Calculated properties

Q: What does r²SCAN give for an In atom (bonded to 5 O; to 6 O without the defect; 2.43 Å from the defect) at an O vacancy with one H 2.5 Å away (charge -1; as H on metal; the missing O was bonded to 4 In; the metals nearest to the vacant site are In at 1.6 Å, In at 1.9 Å, In at 2.4 Å, In at 2.6 Å and Zn at 3.6 Å) in amorphous In-Zn oxide (In:Zn = 2:1) (remark: such values missed their lab check, which had only other elements; a learned potential made the glass; it may ionize in a larger cell; metals trap two of the electrons, and in HSE06 such forms are almost never as stable as charge +1)?
A: The quadrupole coupling C_Q of ¹¹⁵In is -58 MHz and the field-gradient asymmetry η is 0.83.

Q: What does LC-ωPBE-D3(BJ)/SMD//B3LYP-D4 give for the aqueous reaction between the OH⁻ anion and SiH(SiH3)(OH)-H (a cluster analogue of silicon) that breaks the Si–H bond (3 further explicit waters, etchant at 1 mol/L, associative path) (remark: this method missed its lab check)?
A: The Gibbs energy of the reactant complex relative to the separated reactants (25 °C) is -6.5 kJ/mol, the Gibbs energy of the first transition state relative to the separated reactants (Si-O forms, 25 °C) is 43.8 kJ/mol, the Gibbs energy of the first intermediate relative to the separated reactants (adduct, 25 °C) is 19.0 kJ/mol, the Gibbs energy of the second transition state relative to the separated reactants (Si-H breaks, 25 °C) is 47.6 kJ/mol, the Gibbs energy of the second intermediate relative to the separated reactants (with the bond broken and a new group on the center, 25 °C) is 20.0 kJ/mol and the Gibbs energy of the product complex relative to the separated reactants (25 °C) is -76.9 kJ/mol.

Task: estimate the rev-vdW-DF2 result for the formation of 2 NH2* from N2H4* on Mo(110) at a precoverage of 4.5 N(CH3)2 nm⁻² (1.12 nm² cell) (remark: this method missed its lab check on clean surfaces' barriers; the barrier may be too high, as the path starts above the reactants' lowest state; the layer rearranges into a higher form than its reference, and a lower one may exist).
Answer: energy of the transition state less that on the clean surface, both relative to the gas 1.59 eV

Task: estimate the r2SCAN on HSE06 geometries result for the complex formed by Al substituting for Ge and N substituting for O (Al_Ge–N_O) in hexagonal germanium dioxide (charge 0, spin 1, about C1 symmetry, nucleus: O with 1 Al at 1.71 Å and 1 Ge at 1.71 Å, 2.82 Å from the atom with the most spin).
Answer: quadrupole coupling eQVzz/h of ¹⁷O -5.67 MHz and net spin on the atom (in its Voronoi cell) 0.032 electrons

Task: estimate the HSE06 + one-dimensional multiphonon theory result for Ir substituting for Al (Ir_Al) in aluminum nitride (net spin 2 μB at charge -2 and 1 μB at charge -3, in a metastable form at charge -3) (remark: depends on where the coupling is taken; such values missed their lab check badly, and real capture can be far faster).
Answer: direct multiphonon capture cross-section at 300 K (electron capture at charge -2) 4.5e-19 cm², direct multiphonon capture cross-section at 150 K (electron capture at charge -2) 2.9e-20 cm², direct multiphonon capture cross-section at 450 K (electron capture at charge -2) 1.6e-18 cm², direct multiphonon capture coefficient at 300 K (electron capture at charge -2) 9.6e-12 cm³/s and activation energy of the capture cross-section near 300 K (electron capture at charge -2) 0.09 eV

Task: estimate the DD-r2SCAN result for the complex formed by substitutional As and Cl at an interstitial site (As_Si–Cl_i) in silicon (net spin 1 μB at charge +1 and 0 μB at charge 0, in a metastable form at charge +1) (remark: it has rearranged away from the named sites; one charge is never the lowest (negative U); such values missed their lab check).
Answer: emission width at 0 K (electron capture at charge +1) 0.15 eV

Q: What does HISS give for a Ga dangling bond with three N back-bonds plus an added F atom near the interface between Si3N4 and the polar faces of Al0.25Ga0.75N (0.6 Å into the Al0.25Ga0.75N from interface 1, the metal face, (0001), of Al0.25Ga0.75N against Si3N4) (remark: one site in one model; a metastable level in HSE06; a lower structure may be missing; the passivant also bonds to other atoms; the carrier is trapped on other atoms nearby; the same calculation in HSE06 missed its lab check)?
A: The transition level above valence band of Al0.25Ga0.75N (+1/0) is 1.28 eV.

Q: What does r2SCAN+rVV10 give for Gd-doped antipolar orthorhombic Pbca HfO2 with 12.5% Gd on the cation sites and 3.12% charge-compensating O vacancies on the O sites (clamped to the polar phase's (111) plane at -2% biaxial strain, in its own lowest orientation, one quasi-random Hf28Gd4O62 cell)?
A: The effective coordination number of Gd is 6.9, the mean bond length of Gd is 2.309 Å, the effective coordination number of Hf is 6.6, the mean bond length of Hf is 2.116 Å, the effective coordination number of O is 3.4 and the mean bond length of O is 2.129 Å.

Task: estimate the r²SCAN result for vacancy-mediated Rh diffusion in molybdenum phosphide (P-6m2) (on Mo's site, paired with a vacancy of Mo).
Answer: Bader charge of Rh (at the transition state) -0.07 e, magnetic moment of Rh (at the transition state) 0.01 μB, relaxation volume (at the transition state) 3.9 Å³, shortest Rh-P distance (at the transition state) 2.44 Å and shortest Rh-Mo distance (at the transition state) 3.17 Å

Task: estimate the r2SCAN+rVV10//rev-vdW-DF2 result for the elementary step TiBr4(ads) + H(ads) → TiBr3(ads) + HBr(ads) on Al-terminated Al3Ti(110) at a precoverage of 17.1 H nm⁻² (1.4 nm² cell) (remark: the same calculation in rev-vdW-DF2 missed its lab check on clean surfaces' barriers; the barrier may be too high, as the path starts above the reactants' lowest state; the layer rearranges into a higher form than its reference, and a lower one may exist; the search may have missed a lower arrangement of the layer; it binds differently on the clean surface; the clean surface's value is doubtful).
Answer: energy of the transition state less that on the clean surface, both relative to the gas 2.15 eV

Task: estimate the PBE0-D3(BJ)/SMD//B3LYP-D4 result for the aqueous cleavage of the Si-N bond of Si(NH2)2F-NHSiH3 (a cluster model of silicon nitride) by HF2⁻ (6 further explicit waters, etchant at 1 mol/L, associative path) (remark: this method missed its lab check).
Answer: Gibbs energy of the second transition state relative to the separated reactants (Si-O forms, 25 °C) 23.8 kJ/mol and Gibbs energy of the third transition state relative to the separated reactants (2 H transfers, 25 °C) 16.0 kJ/mol

Q: What does PBE0-D3(BJ)//ωB97X-D3(BJ) give for the gas-phase dissociative electron attachment e⁻ + MoCl5(OSiMe3) → MoCl5⁻ + OSiMe3 (remark: not checked against measurements)?
A: The thermochemical threshold energy at 0 K is -1.60 eV.

Q: What does r2SCAN+rVV10 give for a shorted thin-film capacitor of wurtzite-structured AlN(0001) with Ti-terminated TiN(111) as top and bottom electrodes (8 cation planes thick, rock-salt TiN strained to fit the film, abrupt single-domain model, with 1/3 N added for each outermost cation at its top interface, polarized away from the top interface) (remark: not checked against measurements)?
A: The out-of-plane polarization in the film's middle as a share of the bulk's is 99 %.

Task: estimate the DD-PBE0 on HSE06 geometries result for Ti substituting for Hf (Ti_Hf) in zircon-type hafnium silicate (charge -1, spin 1/2, about D2d symmetry, nucleus: Ti with 8 O at 2.12 to 2.27 Å, part of the defect and with the most spin) (remark: transition-metal guests' couplings missed their lab check; much of the isotropic part may be the PAW potential's error; the orbital term is left out, and may be large).
Answer: isotropic ⁴⁷Ti hyperfine coupling a 46.5 MHz

Q: What does HSEsol give for the complex formed by Zn substituting for Al and Zr substituting for Al (Zn_Al–Zr_Al) in alpha-alumina (R-3c) (in its lowest form at each charge) (remark: the supercell may bias an open shell's anisotropy; not checked against measurements)?
A: The slope of the formation energy with tensile biaxial strain in the (001) plane (charge -1, Fermi level at the valence band top) is -557 meV/%, the slope of the formation energy with tensile strain under uniaxial stress along [100] (charge -1, Fermi level at the valence band top, minimum over orientations) is -218 meV/% and the slope of the formation energy with tensile strain under uniaxial stress along [100] (charge -1, Fermi level at the valence band top, maximum over orientations) is -183 meV/%.

Task: estimate the PBEsol on r2SCAN geometries result for vacancy-mediated Pd diffusion in iridium oxide (P4_2/mnm) (on Ir's site, paired with a vacancy of Ir) (remark: not checked against measurements; a structure wasn't relaxed in its final electronic state; activation energies built on it missed their lab check).
Answer: migration barrier (along [110]) 4.44 eV, upper bound on the migration barrier (in all three dimensions) 4.49 eV and top of the highest hop in which the guest moves (above the lowest guest-vacancy pair) 3.19 eV

Task: estimate the rev-vdW-DF2 result for Ni(CO)4 adsorbed on Si-terminated NiSi2(111) precovered with 15.6 Si per nm² (1.15 nm² cell) (remark: this method missed its lab check on clean surfaces).
Answer: adsorption energy (negative if bound) -0.31 eV and change in adsorption energy from the clean surface (positive if weaker) 0.06 eV

Task: estimate the LAK on r2SCAN geometries result for Ca-substituted InAs (F-43m, 1.56% Ca occupancy on the In site, 2.8×10²⁰ cm⁻³) (periodic array of neutral dopants, at the undoped r2SCAN+rVV10 lattice, no spin-orbit coupling) (remark: not checked against measurements).
Answer: band velocity relative to the undoped band's (corrected for the array's band folding, at the Fermi surface) 0.89, spectral weight kept by the unfolded band (at the Fermi surface) 93 %, share of the band on Ca (at the Fermi surface) 1.4 % and share of the band on the replaced atom before doping (at the Fermi surface) 0.4 %

Q: What does rev-vdW-DF2 give for the band of the rock of NH2 bonded to Si (one mode per cell) at the reacting site before the step N-MoCl4* + NH3 → N-MoCl3(NH2)* + HCl (earlier: MoCl5 binds at N-H and loses Cl as HCl; one surface proton had also moved) on β-Si3N4(0001) surface terminated with 6.0 NH2 and 6.0 NH per nm² (1.5 nm² cell) (remark: not checked against measurements)?
A: The infrared intensity (per cell, field normal to the surface) is 4.9 km/mol.

Q: What does HSE06-D3(BJ)//r2SCAN+rVV10 give for the ligand transfer F* + SiCl3(CH3) → Cl* + SiFCl2(CH3), which hands Cl to a top Zr atom (originally bonded to 6 F) on β-ZrF4(-111) surface (1.80 nm² cell) (remark: r2SCAN+rVV10 missed its lab check on barriers)?
A: The activation barrier (from the adsorbed state) is 0.98 eV, the transition-state energy (relative to the separated reactants) is 0.34 eV, the reverse barrier (from the adsorbed products) is 1.23 eV and the overall barrier (largest rise from any state to a later one, desorption included) is 0.98 eV.

Q: What does r2SCAN+rVV10 on r2SCAN geometries give for an extra W atom in amorphous SiOₓ with x = 1.5 (mean over cells' lowest sites) (remark: not checked against measurements; the glass is a bond-switching model)?
A: The transition level above valence band (+1/0) is 0.58 eV.

Q: What does HISS give for a Ga-site vacancy close to the HfO2/GaN(0001) interface (6.1 Å into the GaN from interface 1, the Ga face, (0001), of GaN against HfO2, at a site bonded to 4 N) (remark: one site in one model; a metastable level in HSE06; the defect moves or rebonds away from this site; a broken-symmetry spin state; the same calculation in HSE06 missed its lab check)?
A: The transition level above valence band of GaN (+2/+1) is 0.88 eV.

Q: What does HISS give for Au substituting for Sn (Au_Sn) in tetragonal rutile tin dioxide (net spin 1 μB at charge 0 and 2 μB at charge -1) (remark: the spin is unsure; such values missed their lab check)?
A: The vertical photoionization energy (electron release from charge -1) is 2.23 eV and the vertical emission energy if radiative (hole capture at charge -1) is 1.82 eV.

Task: estimate the r²SCAN result for B substituting for Si at the coincidence interface of tetragonal WSi2(110) with Ta-terminated WC-type TaN(0001) (one solute atom per 0.71 nm², matched at 4:9 surface cells, rotated by 0.2°, TaN strained by 3.1% and 2.3%) (remark: not checked against measurements; an idealized interface, with no sites tried inside the TaN; the host has moments that may be an artifact; the conductor would break within itself first).
Answer: free-surface segregation energy from a substitutional site in bulk WSi2 (negative if bound) (solute on the WSi2 fracture surface) 0.02 eV